First-principles data

With optB88-vdW//rev-vdW-DF2, we obtain for CH3NH* → CH3N* + H* on the Al-terminated NiAl(100) surface (remark: the same calculation in rev-vdW-DF2 missed its lab check) an activation energy (E_a) relative to the adsorbed reactant state of 1.15 eV.